Simulation summary

## gaseous HfCl2I, name: dichloroiodohafnium
PBE0-D3(BJ)//ωB97X-D3(BJ) results
remark: not checked against measurements
vertical ionization energy: 7.81 eV
adiabatic ionization energy: 7.57 eV
adiabatic electron affinity: 1.23 eV

## BN [F-43m], P on N's site
r2SCAN with HSE06 band edges results
highest stable charge: 1 e
lowest stable charge: 0.00 e

## HF attack on a Si(OH)$_3$-OSi(OH)$_3$ cluster representing SiO$_2$ with Si–O bond rupture in aqueous medium, 3 additional explicit water molecules, 1 M etchant, associative mechanism
PBE0-D3(BJ)/SMD//B3LYP-D4 results
remark: this method missed its lab check
Gibbs energy of the product complex relative to the separated reactants (25 °C): -3.6 kJ/mol

## methylated amorphous SiO$_2$ with 2.8 Si-CH$_3$/nm² and 1.4 OH/nm² (model of SiOCH), reaction O-H* + Si2H6 → O-SiH2(SiH3)* + H2, 1.45 nm² periodic slab model
ωB97M-V//r2SCAN+rVV10 with a CCSD(T) cluster correction results
remark: not checked against measurements; one patch of a glass that a learned potential made; the slab may have a lower form
reaction energy (from the separated reactants to the adsorbed products): -1.15 eV
reaction energy (from the separated reactants to the separated products): -1.09 eV
desorption energy of the gaseous product: 0.06 eV

## ZrMo$_2$ Laves phase
r2SCAN meta-GGA results
remark: not checked against measurements
ballistic conductance per area (across the (001) plane): 0.621 ×10¹⁵ S/m²
ballistic conductance per area (across the (110) plane): 0.627 ×10¹⁵ S/m²
ballistic conductance per area (across the (111) plane): 0.610 ×10¹⁵ S/m²
ballistic conductance per area (mean over all planes): 0.624 ×10¹⁵ S/m²

## Co(cyclo[C(CHCH3)CHCHCHCH])(EtCp) adsorbed on Co(0001)
rev-vdW-DF2 results
shortest bond from adsorbate Co to surface Co: 2.23 Å
shortest bond from adsorbate C to surface Co: 1.98 Å
shortest bond from adsorbate H to surface Co: 1.84 Å
longest C-C bond length within the adsorbate: 1.52 Å
longest Co-C bond length within the adsorbate: 2.09 Å

## freestanding (100)-oriented Hf$_{0.5}$Zr$_{0.5}$O$_2$ thin film 6 cation layers thick, cut from the ferroelectric orthorhombic Pca2_1 phase, c is the polar axis, cation planes alternate between Hf and Zr, equilibrium in-plane lattice, areas of the original cut, nothing adsorbed, face names follow the as-cut polarization
r2SCAN+rVV10 results
remark: not checked against measurements; the film left that phase as it relaxed, and what it became depends on the search
lower principal in-plane strain from the bulk's lattice (positive if tensile): -5.98 %
higher principal in-plane strain from the bulk's lattice (positive if tensile): 7.44 %
energy gained by relaxing the in-plane lattice: 113.8 meV per cation

## isolated Co⁰–Sn⁰ atom pair, lowest-energy state found, with respect to the isolated atoms
scalar-relativistic ωB97M-V results
remark: not checked against measurements
interaction energy (0.3 Å apart): 8479.2 eV
interaction energy (0.35 Å apart): 5716.1 eV
interaction energy (0.4 Å apart): 3986.3 eV
interaction energy (0.45 Å apart): 2878.0 eV
interaction energy (0.5 Å apart): 2078.6 eV
interaction energy (0.6 Å apart): 1099.8 eV